wurtzite CdTe; Stillinger-Weber (force field); frequency of the lowest Γ-point optical mode (negative values denote imaginary frequencies) 53.36 1/cm